Computed values

1. wurtzite-derived Mg2N3Sb in #36: r2SCAN meta-GGA modulus of elasticity in shear 65 GPa, E-modulus 165 GPa
2. RhTe (10-10) deposited on Ta2AlC (0001): r²SCAN+rVV10 interfacial work of separation 3.75 J/m², minimum interfacial distance 2.58 Å, Φ(RhTe) − Φ(Ta2AlC) -0.354 eV
3. SnS2/Bi2Te3 van der Waals heterostructure: r²SCAN+rVV10 binding energy per unit area 13.2 meV/Å^2, vdW gap width 3.42 Å, interface dipole barrier 0.128 eV
4. ZrN (100) deposited on cubic C (100): r²SCAN+rVV10 (remark: this method failed a lab check: work of separation) interfacial work of separation 3.17 J/m²
5. MgI2 (01-11) deposited on tetragonal BaTiO3 (100), fit 3: r²SCAN+rVV10 interfacial work of separation 0.880 J/m², minimum interfacial distance 2.17 Å, potential step due to the interface dipole 1.20 eV
6. NdGa2 (10-12) deposited on Hf5Te4 (110): r²SCAN+rVV10 interfacial work of separation 1.25 J/m², minimum interfacial distance 2.77 Å, Φ(NdGa2) − Φ(Hf5Te4) -0.715 eV
7. RbNdS2 (10-14) deposited on PbTe (110): r²SCAN+rVV10 interfacial work of separation 0.412 J/m², minimum interfacial distance 2.89 Å, potential step due to the interface dipole -0.912 eV
8. arsenene/Bi2Te2Se van der Waals heterostructure: r²SCAN+rVV10 binding energy per unit area 13.1 meV/Å^2, vdW gap width 3.63 Å, interface dipole barrier -0.00760 eV
9. Ni3B (010) deposited on Sr2ZnN2 (001): r²SCAN+rVV10 (remark: this method failed a lab check: work of separation) interfacial work of separation 2.26 J/m²
10. YNiSb (100) deposited on FeF2 (001): r²SCAN+rVV10 interfacial work of separation 1.72 J/m², minimum interfacial distance 2.35 Å, potential step due to the interface dipole 0.323 eV
11. P63/mmc Re(0001) on Pnma Sb2Se3(100): r²SCAN+rVV10 (remark: this method failed a lab check: work of separation) interfacial work of separation 1.91 J/m²
12. Ba5Ta4O15 (0001)/LaYO3 (110) junction: r²SCAN+rVV10 with HSE06 band edges valence band offset (Ba5Ta4O15 relative to LaYO3) -1.03 eV, conduction band offset (Ba5Ta4O15 relative to LaYO3) -3.04 eV
13. R-3m CuAlO2(11-20) on P21/m TiS3(001), fit 2: r²SCAN+rVV10 interfacial work of separation 0.493 J/m², minimum interfacial distance 2.62 Å, potential step due to the interface dipole -0.430 eV
14. Nb2GaC (0001) deposited on NiSi (001): r²SCAN+rVV10 interfacial work of separation 4.24 J/m², minimum interfacial distance 2.48 Å, Φ(Nb2GaC) − Φ(NiSi) 0.173 eV
15. CaS (100) deposited on LaSF (001): r²SCAN+rVV10 interfacial work of separation 1.17 J/m², minimum interfacial distance 2.69 Å, potential step due to the interface dipole -1.24 eV
16. AlN/InAlN (In fraction 0.0625) interface (substrate: AlN(0001)): HSE06+SOC (remark: this method failed a lab check: barrier for holes) valence band offset (AlN relative to In0.0625Al0.9375N) -0.159 eV